Computed values

crystal, space group, functional, largest lasting moment of a d shell in the paramagnet [μB], largest instantaneous moment of a d shell [μB], mass enhancement of the quasiparticles
Ti3ZnCo2, "P4/mmm, #123", PBEsol+DMFT, 0.363, 1.677, 1.453
NbAu, Pmma, PBEsol+DMFT, 0.138, 1.759, 1.131